Formula & System & Method & Remark & ⁶⁷Zn C_Q [MHz] \\
\hline
amorphous InGaZnO4 & Zn atom (bonded to 4 O at 1.98 to 2.01 Å), defect-free, quenched sample 2 & r2SCAN with semicore states & such values missed their lab check; a learned potential made the glass & 16.6 \\